Cu4S3O [I-42m] by PET-MAD-S 1.6 (machine-learned potential) → lowest optical phonon frequency at Γ (imaginary shown as negative) 106.9 cm⁻¹
Y2S3 [C2/m] by r2SCAN meta-GGA (remark: without LO-TO splitting) → highest Γ-point phonon frequency 311 cm⁻¹
δ-Pd2Al3 [P-3m1], at 4.5 GPa by DFT (PBEsol) → theoretical band-gap energy 0.00 eV
Cd4HgSeTe4 [I-4], -1.2% uniaxial deformation along [110] by Stillinger-Weber (force field) → lowest optical phonon frequency at Γ (imaginary shown as negative) 66.02 cm⁻¹
K2RuO2F [P-3m1] by r2SCAN meta-GGA → lowest optical phonon frequency at Γ (imaginary shown as negative) 102.9 cm⁻¹
AlP [P4_2/mnm] by PET-OMat-S (machine-learned potential) (remark: without LO-TO splitting) → highest Γ-point phonon frequency 454 cm⁻¹
Nb2Ru [P-3m1], using the Hf2Ru cell parameters by DFT (PBEsol) (remark: without LO-TO splitting) → highest Γ-point phonon frequency 206 cm⁻¹
LaYCo [Immm], at 4 GPa by PET-OMat-S (machine-learned potential) (remark: without LO-TO splitting) → highest Γ-point phonon frequency 190 cm⁻¹
ScSbNi2O6 [R3] by DFT (PBEsol) (remark: not the ground state) → V/N 10.7 A^3/atom
YAlAs2 [P3m1] by DFT-LDA → CBM effective mass 0.11 m_0
BaCuSb [P-6m2] by PET-OMAD-S (machine-learned potential) → elastic constant C44 22.64 GPa, VRH Poisson's ratio 0.248, isotropic aggregate VP 3.635 km/s, S-wave velocity of the polycrystalline material 2.105 km/s, elastic-constant Debye temperature TD 228.5 K
ZnBeSe2 [I-42d], under +4.5% shear between [110] and [001] by DFT (PBEsol) → low-frequency dielectric constant 9.2